defect stannite In<sub>2</sub>HgTe<sub>4</sub>; DFT (PBEsol); elastic constant C44 18.30 GPa; Poisson's ratio (Hill average) 0.278; longitudinal speed of sound in a polycrystal 2.699 km/s; transverse speed of sound in a polycrystal 1.496 km/s; elastic Debye temperature 152.9 K; vs experiment: C44 21.4 GPa (defect stannite, single crystal, 77 K, ultrasonic)
Al<sub>2</sub>CuTi (P4/mmm); PET-MAD-S 1.6 (machine-learned potential); elastic constant C44 113.1 GPa; Poisson's ratio (Hill average) 0.256; longitudinal speed of sound in a polycrystal 6.636 km/s; transverse speed of sound in a polycrystal 3.801 km/s; elastic Debye temperature 517.0 K